Simulation summary

We ran r2SCAN + T-matrix and Boltzmann transport on Li on the C site (Li(C)) in 4H-carborundum (4H, C k site, -1 charge state, off-center Li, resembling a vacancy–interstitial pair, free-carrier scattering neglected, defect concentration 1×10²⁰ cm⁻³) (remark: this method missed its lab check on dopants that give free carriers; the defect's scattering is probably a little low) and found that its average inverse relaxation time for phonon-defect scattering at 2 THz is 0.39 ns⁻¹, its average inverse relaxation time for phonon-defect scattering at 3 THz is 2.1 ns⁻¹, its average inverse relaxation time for phonon-defect scattering at 4 THz is 7.4 ns⁻¹, its average inverse relaxation time for phonon-defect scattering at 6 THz is 79 ns⁻¹, its average inverse relaxation time for phonon-defect scattering at 8 THz is 210 ns⁻¹ and its average inverse relaxation time for phonon-defect scattering at 12 THz is 200 ns⁻¹.
We ran HSE06 (partly with r2SCAN force constants) + T-matrix and Boltzmann transport on interstitial Na in BN (F-43m) (charge +1, no free-carrier scattering, 1e20 defects/cm³) (remark: the same calculation in r2SCAN missed its lab check on dopants that give free carriers; the defect's scattering is probably a little low) and found that its average inverse relaxation time for phonon-defect scattering at 3 THz is 0.62 ns⁻¹, its average inverse relaxation time for phonon-defect scattering at 4 THz is 2.2 ns⁻¹, its average inverse relaxation time for phonon-defect scattering at 6 THz is 16 ns⁻¹, its average inverse relaxation time for phonon-defect scattering at 8 THz is 89 ns⁻¹, its average inverse relaxation time for phonon-defect scattering at 12 THz is 270 ns⁻¹ and its average inverse relaxation time for phonon-defect scattering at 16 THz is 210 ns⁻¹.
When Ge on Ga's site in ZnInGaO4 (R3m) (ordered model, charge +1, no free-carrier scattering, 1e20 defects/cm³) is calculated with PBEsol (partly with r2SCAN force constants) + T-matrix and Boltzmann transport (remark: the same calculation in r2SCAN missed its lab check on dopants that give free carriers; the defect's scattering is probably a little low; the real, disordered material conducts heat much less well), the average inverse relaxation time for phonon-defect scattering at 0.5 THz is 0.0025 ns⁻¹, the average inverse relaxation time for phonon-defect scattering at 1 THz is 0.035 ns⁻¹, the average inverse relaxation time for phonon-defect scattering at 1.5 THz is 0.15 ns⁻¹, the average inverse relaxation time for phonon-defect scattering at 2 THz is 0.56 ns⁻¹, the average inverse relaxation time for phonon-defect scattering at 3 THz is 8.0 ns⁻¹ and the average inverse relaxation time for phonon-defect scattering at 4 THz is 8.8 ns⁻¹.
We ran PBEsol (partly with r2SCAN force constants) + T-matrix and Boltzmann transport on Sb on the P site (Sb(P)) in zinc-blende boron monophosphide (charge state 0, 1×10²⁰ defects per cm³) (remark: the same calculation in r2SCAN missed its lab check) and found that its average inverse relaxation time for phonon-defect scattering at 1.5 THz is 0.41 ns⁻¹, its average inverse relaxation time for phonon-defect scattering at 2 THz is 1.6 ns⁻¹, its average inverse relaxation time for phonon-defect scattering at 3 THz is 18 ns⁻¹, its average inverse relaxation time for phonon-defect scattering at 4 THz is 330 ns⁻¹, its average inverse relaxation time for phonon-defect scattering at 6 THz is 84 ns⁻¹ and its average inverse relaxation time for phonon-defect scattering at 8 THz is 76 ns⁻¹.
When a Zn interstitial defect (Znᵢ) in cubic diamond (carbon) (charge state 0, 1×10²⁰ defects per cm³) is calculated with PBEsol (partly with r2SCAN force constants) + T-matrix and Boltzmann transport (remark: the same calculation in r2SCAN missed its lab check; from a small supercell, whose images affect the defect strongly), the average inverse relaxation time for phonon-defect scattering at 4 THz is 3.5 ns⁻¹, the average inverse relaxation time for phonon-defect scattering at 6 THz is 110 ns⁻¹, the average inverse relaxation time for phonon-defect scattering at 8 THz is 410 ns⁻¹, the average inverse relaxation time for phonon-defect scattering at 12 THz is 200 ns⁻¹, the average inverse relaxation time for phonon-defect scattering at 16 THz is 190 ns⁻¹ and the average inverse relaxation time for phonon-defect scattering at 24 THz is 150 ns⁻¹.
We ran HSE06 (partly with r2SCAN force constants) + T-matrix and Boltzmann transport on Be on Mg's site in MgO (Fm-3m) (neutral, Be relaxed off the site, 1e20 defects/cm³) (remark: the same calculation in r2SCAN missed its lab check) and found that its average inverse relaxation time for phonon-defect scattering at 2 THz is 0.51 ns⁻¹, its average inverse relaxation time for phonon-defect scattering at 3 THz is 2.5 ns⁻¹, its average inverse relaxation time for phonon-defect scattering at 4 THz is 8.1 ns⁻¹, its average inverse relaxation time for phonon-defect scattering at 6 THz is 72 ns⁻¹, its average inverse relaxation time for phonon-defect scattering at 8 THz is 100 ns⁻¹ and its average inverse relaxation time for phonon-defect scattering at 12 THz is 130 ns⁻¹.
We ran r2SCAN + T-matrix and Boltzmann transport on vanadium on the Al site in zinc-blende aluminium arsenide (F4̄3m) (1×10^20 uncharged defects per cm³, each with 2 unpaired electrons) (remark: this method missed its lab check; leaves out scattering by the defect's spin or reorientation) and found that its average inverse relaxation time for phonon-defect scattering at 0.5 THz is 0.012 ns⁻¹, its average inverse relaxation time for phonon-defect scattering at 1 THz is 0.21 ns⁻¹, its average inverse relaxation time for phonon-defect scattering at 1.5 THz is 1.3 ns⁻¹, its average inverse relaxation time for phonon-defect scattering at 2 THz is 6.5 ns⁻¹, its average inverse relaxation time for phonon-defect scattering at 3 THz is 42 ns⁻¹ and its average inverse relaxation time for phonon-defect scattering at 4 THz is 27 ns⁻¹.
We ran HSE06 (partly with r2SCAN force constants) + T-matrix and Boltzmann transport on Mg on Ga's site in zinc-blende GaAs (F-43m) (charge -1, no free-carrier scattering, 1e20 defects/cm³) (remark: the same calculation in r2SCAN missed its lab check on dopants that give free carriers; the defect's scattering is probably a little low) and found that its average inverse relaxation time for phonon-defect scattering at 0.5 THz is 0.024 ns⁻¹, its average inverse relaxation time for phonon-defect scattering at 1 THz is 0.43 ns⁻¹, its average inverse relaxation time for phonon-defect scattering at 1.5 THz is 3.6 ns⁻¹, its average inverse relaxation time for phonon-defect scattering at 2 THz is 24 ns⁻¹, its average inverse relaxation time for phonon-defect scattering at 3 THz is 20 ns⁻¹ and its average inverse relaxation time for phonon-defect scattering at 4 THz is 5.2 ns⁻¹.
We ran PBEsol (partly with r2SCAN force constants) + T-matrix and Boltzmann transport on Rh on the Al site (Rh(Al)) in sapphire (aluminum(III) oxide) (charge state 0, 1×10²⁰ defects per cm³) (remark: the same calculation in r2SCAN missed its lab check) and found that its average inverse relaxation time for phonon-defect scattering at 2 THz is 0.95 ns⁻¹, its average inverse relaxation time for phonon-defect scattering at 3 THz is 5.8 ns⁻¹, its average inverse relaxation time for phonon-defect scattering at 4 THz is 24 ns⁻¹, its average inverse relaxation time for phonon-defect scattering at 6 THz is 140 ns⁻¹, its average inverse relaxation time for phonon-defect scattering at 8 THz is 97 ns⁻¹ and its average inverse relaxation time for phonon-defect scattering at 12 THz is 89 ns⁻¹.
We ran r2SCAN + T-matrix and Boltzmann transport on S on the N site (S(N)) in beta-trisilicon tetranitride (N 2c site on the threefold axis, +1 charge state, free-carrier scattering neglected, defect concentration 1 × 10²⁰ cm⁻³) (remark: this method missed its lab check on dopants that give free carriers; the defect's scattering is probably a little low; this method makes the pure crystal's conductivity far too high) and found that its average inverse relaxation time for phonon-defect scattering at 2 THz is 0.23 ns⁻¹, its average inverse relaxation time for phonon-defect scattering at 3 THz is 3.1 ns⁻¹, its average inverse relaxation time for phonon-defect scattering at 4 THz is 7.7 ns⁻¹, its average inverse relaxation time for phonon-defect scattering at 6 THz is 180 ns⁻¹, its average inverse relaxation time for phonon-defect scattering at 8 THz is 98 ns⁻¹ and its average inverse relaxation time for phonon-defect scattering at 12 THz is 76 ns⁻¹.
We ran PBEsol (partly with r2SCAN force constants) + T-matrix and Boltzmann transport on Se on the O site (Se(O)) in beta-gallium sesquioxide (C2/m) (O site (CN = 3, two octahedral Ga neighbors), charge state 0, defect density 1e20 cm^-3) (remark: the same calculation in r2SCAN missed its lab check; the longest shear waves are probably too slow) and found that its average inverse relaxation time for phonon-defect scattering at 1 THz is 0.24 ns⁻¹.
When interstitial B in diamond-cubic Ge (Fd-3m) (charge +1, no free-carrier scattering, 1e20 defects/cm³) is calculated with r2SCAN + T-matrix and Boltzmann transport (remark: this method missed its lab check on dopants that give free carriers), the average inverse relaxation time for phonon-defect scattering at 0.5 THz is 0.0050 ns⁻¹, the average inverse relaxation time for phonon-defect scattering at 1 THz is 0.13 ns⁻¹, the average inverse relaxation time for phonon-defect scattering at 1.5 THz is 1.8 ns⁻¹, the average inverse relaxation time for phonon-defect scattering at 2 THz is 44 ns⁻¹, the average inverse relaxation time for phonon-defect scattering at 3 THz is 100 ns⁻¹ and the average inverse relaxation time for phonon-defect scattering at 4 THz is 84 ns⁻¹.
When As on Sn's site in rutile SnO2 (P42/mnm) (charge +1, no free-carrier scattering, 1e20 defects/cm³) is calculated with PBEsol (partly with r2SCAN force constants) + T-matrix and Boltzmann transport (remark: the same calculation in r2SCAN missed its lab check on dopants that give free carriers; the defect's scattering is probably a little low), the average inverse relaxation time for phonon-defect scattering at 1.5 THz is 0.45 ns⁻¹, the average inverse relaxation time for phonon-defect scattering at 2 THz is 1.7 ns⁻¹, the average inverse relaxation time for phonon-defect scattering at 3 THz is 25 ns⁻¹, the average inverse relaxation time for phonon-defect scattering at 4 THz is 36 ns⁻¹, the average inverse relaxation time for phonon-defect scattering at 6 THz is 55 ns⁻¹ and the average inverse relaxation time for phonon-defect scattering at 8 THz is 110 ns⁻¹.
We ran r2SCAN + T-matrix and Boltzmann transport on substitutional O (O(Si)) in diamond cubic elemental silicon (Fd3̄m) (off-site O (O_i-vacancy-like), q = -1, spin moment 1 μB per defect, n_def = 1×10²⁰ cm⁻³, carrier scattering not included) (remark: this method missed its lab check on dopants that give free carriers; leaves out scattering by the defect's spin or reorientation) and found that its average inverse relaxation time for phonon-defect scattering at 1 THz is 0.38 ns⁻¹, its average inverse relaxation time for phonon-defect scattering at 1.5 THz is 2.5 ns⁻¹, its average inverse relaxation time for phonon-defect scattering at 2 THz is 12 ns⁻¹, its average inverse relaxation time for phonon-defect scattering at 3 THz is 240 ns⁻¹, its average inverse relaxation time for phonon-defect scattering at 4 THz is 160 ns⁻¹ and its average inverse relaxation time for phonon-defect scattering at 6 THz is 150 ns⁻¹.
When Si on the Hf site (Si(Hf)) in m-hafnium(IV) oxide (charge state 0, optimized geometry with off-center Si, 1E20 defects/cc) is calculated with r2SCAN + T-matrix and Boltzmann transport (remark: this method missed its lab check; the host's anharmonic force constants fit less well than usual), the average inverse relaxation time for phonon-defect scattering at 1.5 THz is 8.7 ns⁻¹, the average inverse relaxation time for phonon-defect scattering at 2 THz is 35 ns⁻¹, the average inverse relaxation time for phonon-defect scattering at 3 THz is 88 ns⁻¹, the average inverse relaxation time for phonon-defect scattering at 4 THz is 100 ns⁻¹, the average inverse relaxation time for phonon-defect scattering at 6 THz is 120 ns⁻¹ and the average inverse relaxation time for phonon-defect scattering at 8 THz is 160 ns⁻¹.
When Si on Al's site in AlSb (F-43m) (charge +1, no free-carrier scattering, 1e20 defects/cm³) is calculated with HSE06 (partly with r2SCAN force constants) + T-matrix and Boltzmann transport (remark: the same calculation in r2SCAN missed its lab check on dopants that give free carriers; the defect's scattering is probably a little low), the average inverse relaxation time for phonon-defect scattering at 0.5 THz is 0.0043 ns⁻¹, the average inverse relaxation time for phonon-defect scattering at 1 THz is 0.097 ns⁻¹, the average inverse relaxation time for phonon-defect scattering at 1.5 THz is 1.4 ns⁻¹, the average inverse relaxation time for phonon-defect scattering at 2 THz is 11 ns⁻¹ and the average inverse relaxation time for phonon-defect scattering at 3 THz is 18 ns⁻¹.
We ran HSE06 (partly with r2SCAN force constants) + T-matrix and Boltzmann transport on Ga on the Si site (Ga(Si)) in zinc-blende Ge₀.₅Si₀.₅ (ordered model, q = -1, n_def = 1×10²⁰ cm⁻³, without phonon-carrier scattering) (remark: the same calculation in r2SCAN missed its lab check on dopants that give free carriers; the real, disordered material conducts heat much less well) and found that its average inverse relaxation time for phonon-defect scattering at 0.5 THz is 0.0049 ns⁻¹, its average inverse relaxation time for phonon-defect scattering at 1 THz is 0.094 ns⁻¹, its average inverse relaxation time for phonon-defect scattering at 1.5 THz is 0.73 ns⁻¹, its average inverse relaxation time for phonon-defect scattering at 2 THz is 6.3 ns⁻¹, its average inverse relaxation time for phonon-defect scattering at 3 THz is 63 ns⁻¹ and its average inverse relaxation time for phonon-defect scattering at 4 THz is 33 ns⁻¹.
When F on the P site (F(P)) in zinc-blende gallium monophosphide (F4̄3m) (defect charge +2, F in a relaxed off-site position, scattering by free carriers excluded, 1e20 defects per cm³) is calculated with r2SCAN + T-matrix and Boltzmann transport (remark: this method missed its lab check on dopants that give free carriers; the defect's scattering is probably a little low), the average inverse relaxation time for phonon-defect scattering at 0.5 THz is 0.070 ns⁻¹, the average inverse relaxation time for phonon-defect scattering at 1 THz is 1.4 ns⁻¹, the average inverse relaxation time for phonon-defect scattering at 1.5 THz is 12 ns⁻¹, the average inverse relaxation time for phonon-defect scattering at 2 THz is 68 ns⁻¹ and the average inverse relaxation time for phonon-defect scattering at 3 THz is 75 ns⁻¹.
When N on the As site (N(As)) in cubic boron monoarsenide (F4̄3m) (q = -1, S = 1/2, N relaxed off-site, no electron-phonon scattering, defect density 1e20 cm⁻³) is calculated with HSE06 (partly with r2SCAN force constants) + T-matrix and Boltzmann transport (remark: the same calculation in r2SCAN missed its lab check on dopants that give free carriers; leaves out scattering by the defect's spin or reorientation; from a small supercell, whose images affect the defect strongly), the average inverse relaxation time for phonon-defect scattering at 1.5 THz is 0.47 ns⁻¹, the average inverse relaxation time for phonon-defect scattering at 2 THz is 1.5 ns⁻¹, the average inverse relaxation time for phonon-defect scattering at 3 THz is 8.7 ns⁻¹, the average inverse relaxation time for phonon-defect scattering at 4 THz is 37 ns⁻¹, the average inverse relaxation time for phonon-defect scattering at 6 THz is 65 ns⁻¹ and the average inverse relaxation time for phonon-defect scattering at 8 THz is 81 ns⁻¹.
When Cd on Ga's site in wurtzite GaN (P63mc) (charge -1, no free-carrier scattering, 1e20 defects/cm³) is calculated with PBEsol (partly with r2SCAN force constants) + T-matrix and Boltzmann transport (remark: the same calculation in r2SCAN missed its lab check on dopants that give free carriers; the defect's scattering is probably a little low), the average inverse relaxation time for phonon-defect scattering at 1 THz is 0.074 ns⁻¹, the average inverse relaxation time for phonon-defect scattering at 1.5 THz is 0.50 ns⁻¹, the average inverse relaxation time for phonon-defect scattering at 2 THz is 2.8 ns⁻¹, the average inverse relaxation time for phonon-defect scattering at 3 THz is 140 ns⁻¹, the average inverse relaxation time for phonon-defect scattering at 4 THz is 51 ns⁻¹ and the average inverse relaxation time for phonon-defect scattering at 6 THz is 43 ns⁻¹.
When a F interstitial defect (Fᵢ) in wurtzite zinc monoxide (q = -1, defect density 1×10²⁰ cm⁻³, without phonon-carrier scattering) is calculated with HSE06 (partly with r2SCAN force constants) + T-matrix and Boltzmann transport (remark: the same calculation in r2SCAN missed its lab check on dopants that give free carriers; the defect's scattering is probably a little low; the longest shear waves are probably too slow), the average inverse relaxation time for phonon-defect scattering at 0.5 THz is 0.028 ns⁻¹ and the average inverse relaxation time for phonon-defect scattering at 1 THz is 0.41 ns⁻¹.
When Se on N's site in wurtzite AlN (P63mc) (charge +1, no free-carrier scattering, 1e20 defects/cm³) is calculated with PBEsol (partly with r2SCAN force constants) + T-matrix and Boltzmann transport (remark: the same calculation in r2SCAN missed its lab check on dopants that give free carriers; the defect's scattering is probably a little low), the average inverse relaxation time for phonon-defect scattering at 2 THz is 1.9 ns⁻¹, the average inverse relaxation time for phonon-defect scattering at 3 THz is 42 ns⁻¹, the average inverse relaxation time for phonon-defect scattering at 4 THz is 350 ns⁻¹, the average inverse relaxation time for phonon-defect scattering at 6 THz is 85 ns⁻¹, the average inverse relaxation time for phonon-defect scattering at 8 THz is 120 ns⁻¹ and the average inverse relaxation time for phonon-defect scattering at 12 THz is 140 ns⁻¹.